Simulation summary

## Mo(110) (clean surface), reaction [C5HF6O2]* + MoO2Cl2 → Cl* + [C5HF6O2]MoO2Cl* at a full inhibitor layer of hexafluoroacetylacetone (enol) (bound by Hhfac → C5HO2F6* + ½ H2; 2.6 per nm²), lateral cell area: 1.54 nm²
rev-vdW-DF2//r2SCAN+rVV10 results
remark: not checked against measurements
final-state energy with products adsorbed, relative to reactants at infinite separation: 0.85 eV

## MoBr2(ads) → MoBr(ads) + Br(ads) on Si-terminated tetragonal MoSi2(112)
rev-vdW-DF2 results
remark: this method puts whole depositions too far uphill
reaction energy relative to isolated adsorbed species, without coadsorbate interactions: -0.04 eV

## Ru(0001) whose terrace holds 4.0 Br atoms per nm², etch step *RuBr + *Br → RuBr2(g) (the Ru is an adatom, and takes Br from the terrace), lateral cell area of 1.01 nm²
rev-vdW-DF2//r2SCAN+rVV10 results
remark: not checked against measurements
ΔE_rxn (to adsorbed products): 0.11 eV
energy change to the adsorbed product in its lowest-energy binding mode found: -0.03 eV

## the reaction CoCl2* + Si* → CoCl* + SiCl* on Si-terminated CoSi2(111)
r2SCAN+rVV10//rev-vdW-DF2 results
remark: this method puts whole depositions too far uphill
reaction energy relative to isolated adsorbed species, without coadsorbate interactions: -0.45 eV

## reaction of adsorbed NiCl with adsorbed H to give adsorbed Ni and adsorbed HCl on the Ni/Si-terminated (111) surface of NiSi
RPBE//rev-vdW-DF2 results
remark: this method puts whole depositions too far uphill
reaction energy relative to isolated adsorbed species, without coadsorbate interactions: 1.60 eV

## WF* + H* → W* + HF* on W(110)
r2SCAN+rVV10//rev-vdW-DF2 results
remark: this method puts whole depositions too far uphill
reaction energy relative to isolated adsorbed species, without coadsorbate interactions: 2.46 eV

## amorphous HfO2 film surface with an areal OH density of 6.7/nm², reaction O-H* + Hf(NMe2)4 → O-Hf(NMe2)3* + HNMe2 (Hf(NMe2)4 = tetrakis(dimethylamido)hafnium) at a full inhibitor layer of butylphosphonic acid (bound by BuPO3H2 + OH* → PC4H10O3* + H2O; 3.3 per nm²), lateral cell area: 1.19 nm²
r2SCAN+rVV10 results
remark: not checked against measurements; one patch of a glass that a learned potential made
final-state energy with products adsorbed, relative to reactants at infinite separation: 1.17 eV
ΔE_rxn (separated reactants → separated products): 0.01 eV

## decomposition of chemisorbed or physisorbed CH3N(CH)CCH2 to surface-bound CH3N(CH)CCH and H on Al/Co-terminated CoAl(110)
optB88-vdW//rev-vdW-DF2 results
remark: not checked against measurements
reaction energy relative to isolated adsorbed species, without coadsorbate interactions: -0.56 eV

## splitting of chemisorbed MoOI2 into adsorbed MoOI and an iodine adatom on Si-terminated Mo3Si(110)
RPBE//rev-vdW-DF2 results
remark: this method puts whole depositions too far uphill
reaction energy relative to isolated adsorbed species, without coadsorbate interactions: 0.11 eV

## Si(001)-(2×1):H with a single Ga atom directly beneath the reaction site, reaction H* + H* → H2(g) (recombinative desorption) at neighbouring atoms of two dimers in one row (Si-H and Si-H), 2.36 nm² slab cell
r2SCAN+rVV10 results
remark: not checked against measurements
E_rxn to fully separated products: 1.52 eV
reaction energy with products still adsorbed: 1.46 eV
E_des of the gaseous product: 0.05 eV

## surface reaction Mo(C6H6)(NH2)(ads) → Mo(NH2)(ads) + C6H6(ads) on Mo/N-terminated β-Mo2N(001)
r2SCAN+rVV10//rev-vdW-DF2 results
remark: this method puts whole depositions too far uphill
reaction energy relative to isolated adsorbed species, without coadsorbate interactions: -0.43 eV

## elementary step CH3Br* → CH3* + Br* over the silicon-terminated (021) facet of C49-phase TiSi2 (axis convention a < c < b)
rev-vdW-DF2 results
remark: not checked against measurements
reaction energy relative to isolated adsorbed species, without coadsorbate interactions: -2.22 eV

## amorphous GeO2, reaction Ge-O + HF → Ge-F + H-O of one molecule with one Ge-O bond, lowest found in a search over such bonds
r2SCAN on r2SCAN+rVV10 geometries results
remark: the same calculation in r2SCAN+rVV10 missed its lab check on reaction energies; a learned potential made the glass
energy of reaction from the separated gas molecule and glass, negative when energetically favored: -0.86 eV

## formation of SiH3SiH2SiH2* and HCl* from Si3H8* and Cl* on the silicon-terminated TiSi(210) surface (indexed with b < c < a)
r2SCAN+rVV10//rev-vdW-DF2 results
remark: not checked against measurements; an adsorbate has partly split
reaction energy relative to isolated adsorbed species, without coadsorbate interactions: 0.89 eV

## decomposition of adsorbed cyclic CH(SiI)CHCHCHCH to adsorbed cyclopentadienyl and adsorbed SiI on the silicon-terminated (011) surface of PtSi (axes ordered b < a < c)
rev-vdW-DF2 results
remark: not checked against measurements
reaction energy relative to isolated adsorbed species, without coadsorbate interactions: 0.33 eV

## splitting of chemisorbed CH2C into adsorbed CHC and a hydrogen adatom on Si-terminated NiSi2(111)
RPBE//rev-vdW-DF2 results
remark: not checked against measurements
reaction energy relative to isolated adsorbed species, without coadsorbate interactions: 0.67 eV

## NH2NH* dissociation into NH2* and NH* on Ir(111)
optB88-vdW//rev-vdW-DF2 results
remark: not checked against measurements
reaction energy relative to isolated adsorbed species, without coadsorbate interactions: -1.07 eV

## the reaction SiHOC(CF3)(CHC(CF3)(O))* → hfac* + SiH* on Rh(111), hfac: hexafluoroacetylacetonate
RPBE//rev-vdW-DF2 results
remark: not checked against measurements
reaction energy relative to isolated adsorbed species, without coadsorbate interactions: 0.21 eV

## Ti(C2H4)F3* → TiF3* + C2H4* on Al-terminated Al3Ti(110)
rev-vdW-DF2 results
remark: this method puts whole depositions too far uphill
reaction energy relative to isolated adsorbed species, without coadsorbate interactions: 0.71 eV

## the reaction CH3CH(CH)NC(CH3)NCH(CH)CH3* + O* → CH3CH(C)NC(CH3)NCH(CH)CH3* + OH* on Co(0001)
optB88-vdW//rev-vdW-DF2 results
remark: not checked against measurements
reaction energy relative to isolated adsorbed species, without coadsorbate interactions: 0.20 eV

## CFC(O)CCO* dissociation into CFCO* and CCO* on Cu(111)
RPBE//rev-vdW-DF2 results
remark: not checked against measurements
reaction energy relative to isolated adsorbed species, without coadsorbate interactions: 0.16 eV

## decomposition of surface-bound Ni(cyclo-CCHCHCHCH) to adsorbed Ni and adsorbed cyclo-CCHCHCHCH on nickel (111)
RPBE//rev-vdW-DF2 results
remark: this method puts whole depositions too far uphill
reaction energy relative to isolated adsorbed species, without coadsorbate interactions: 0.70 eV

## OH-terminated disordered RuO2 layer on Ru(0001) at 3.8 OH/nm², modelling native ruthenium oxide, reaction H2 → H* + H*, lateral cell area: 1.57 nm²
r2SCAN+rVV10 results
remark: not checked against measurements; one patch of a glass that a learned potential made
final-state energy with products adsorbed, relative to reactants at infinite separation: -0.72 eV

## Si(100)-(2×1), with one H on each dimer atom, reaction Mo(C6H6)2 → Mo(C6H6)* + C6H6, 1.18 nm² cell
r2SCAN+rVV10 results
remark: not checked against measurements; a structure isn't fully relaxed; other bonds change too
final-state energy with products adsorbed, relative to reactants at infinite separation: 0.03 eV
ΔE_rxn (separated reactants → separated products): 0.41 eV

## amorphous SiO2 film surface with an areal OH density of 4.1/nm², reaction [C6H5O3P]H* + MoCl5 → [C6H5O3P]MoCl4* + HCl at a full inhibitor layer of phenylphosphonic acid (bound by PhPO3H2 + OH* → PC6H6O3* + H2O; 3.4 per nm²), lateral cell area: 1.45 nm²
r2SCAN+rVV10 results
remark: not checked against measurements; a chelated product may be lower; one patch of a glass that a learned potential made; the slab has a lower form
ΔE_rxn (separated reactants → separated products): 0.84 eV

## amorphous Si3N4 with 4.3 NH2 and 4.3 NH per nm², reaction [C6H5S]* + Ru(tmm)(CO)3 → [C6H5S]Ru(tmm)(CO)2* + CO (Ru(tmm)(CO)3 = tricarbonyl(trimethylenemethane)ruthenium) at a full inhibitor layer of benzenethiol (bound by PhSH + NH2* → C6H5S* + NH3; 3.4 per nm²), 1.16 nm² cell
HSE06-D3(BJ)//r2SCAN+rVV10 results
remark: not checked against measurements; its edge-sharing tetrahedra may be unusually reactive; one patch of a glass that a learned potential made; the slab has a lower form
final-state energy with products adsorbed, relative to reactants at infinite separation: 2.09 eV
ΔE_rxn (separated reactants → separated products): 2.08 eV

## amorphous-phase Si2N2O, reaction Si-O + H2O → Si-OH + H-O of one molecule with one Si-O bond, scission of one 1.63 Å bond chosen for its low-lying transition state, with 3 O and 1 N around the attacked silicon and 2 Si subtending 120° at the leaving oxygen
PBE0-D3(BJ) on r2SCAN+rVV10 geometries results
remark: the same calculation in r2SCAN+rVV10 missed its lab check on reaction energies; a learned potential made the glass; the attacked bond doesn't fully break
energy of reaction from the separated gas molecule and glass, negative when energetically favored: -0.70 eV

## cleavage of adsorbed cyclo[CH(SiH)CHCHCHCH] into adsorbed cyclopentadienyl and adsorbed SiH on the Si-terminated TaSi2(10-12) surface
optB88-vdW//rev-vdW-DF2 results
remark: not checked against measurements
reaction energy relative to isolated adsorbed species, without coadsorbate interactions: 0.09 eV

## amorphous Al2O3 film surface with an areal OH density of 7.2/nm², reaction O-H* + MoCl5 → O-MoCl4* + HCl at a full inhibitor layer of pyrrole (bound by pyrrole + OH* → C4H4N* + H2O; 2.7 per nm²), lateral cell area: 1.11 nm²
optB88-vdW//r2SCAN+rVV10 results
remark: not checked against measurements; one patch of a glass that a learned potential made; the separated products may be too high; the slab has a lower form
ΔE_rxn (separated reactants → separated products): -0.64 eV

## decomposition of chemisorbed or physisorbed CH3CHCH2 to surface-bound CH3CHCH and H on Al/Sc-terminated Al3Sc(111)
r2SCAN+rVV10//rev-vdW-DF2 results
remark: not checked against measurements
reaction energy relative to isolated adsorbed species, without coadsorbate interactions: 0.11 eV

## splitting of chemisorbed CH2N into adsorbed CH2 and a nitrogen adatom on Si-terminated NbSi2(10-12)
rev-vdW-DF2 results
remark: not checked against measurements; the surface itself rearranges
reaction energy relative to isolated adsorbed species, without coadsorbate interactions: -0.47 eV

## bare TiN(100) slab, reaction PhCOOH → C7H5O2* + H* (by O-H scission, with the H going to the surface's N; PhCOOH = benzoic acid), lateral cell area: 1.16 nm²
optB88-vdW//r2SCAN+rVV10 results
remark: not checked against measurements
final-state energy with products adsorbed, relative to reactants at infinite separation: -2.01 eV